Simulation summary

ZrIr2Zn in P4/mmm, -1.5% biaxial strain in the (110) plane; HSE; volume: 15.2 Å³/atom